First-principles data

- sapphire (Al$_2$O$_3$), C incorporated on the Al sublattice neighboring Cl incorporated on the O sublattice, charge +1, spin 1/2, about C1 symmetry, nucleus: Cl with 3 Al at 2.13 to 2.27 Å and 1 C at 2.39 Å, part of the defect, 2.39 Å from the atom with the most spin: DD-PBE0 on HSE06 geometries (remark: the sign means little, as η is near 1) C$_Q$(³⁵Cl) 11.1 MHz
- aqueous-phase Si–N bond cleavage of Si(OSiH$_3$)$_3$–NHSiH$_3$ (silicon oxynitride cluster) by OH⁻ in the presence of N(CH$_3$)$_4$⁺, associative route in 1 M pre-associated etchant with 3 extra explicit solvent waters: LC-ωPBE-D3(BJ)/SMD//B3LYP-D4 (remark: this method missed its lab check; the change with temperature is unreliable; ωB97M-V's Si-N barriers are far below those from measured etch rates) log₁₀(k$_{TST}$/s⁻¹) per bond (80 °C, [preassociated etchant] = 1 M) 5.1